First-principles data

## amorphous InGaZnO4 (cooled at 270 K/ps), Zn atom (neighbours O at 1.97, 1.99, 2.08, 2.11 and 2.27 Å; H at 1.83 Å; nearest metal Zn at 3.12 Å; 1.83 Å from the defect) at interstitial H (charge 0; as H on metal; nearest metals Zn at 1.8 Å, Ga at 2.0 Å, Zn at 2.7 Å, In at 3.1 Å and Ga at 3.1 Å)
HSE06 on r2SCAN geometries results
remark: a learned potential made the glass; the structure isn't a minimum in HSE06; the isotropic part lacks core polarization; this form is never the stable one in HSE06
isotropic HFCC of ⁶⁷Zn: -44.9 MHz
⁶⁷Zn HFC tensor principal value of least magnitude: -32.0 MHz
intermediate-magnitude ⁶⁷Zn A-tensor principal component: -45.6 MHz
principal value of A(⁶⁷Zn) with the largest magnitude: -57.1 MHz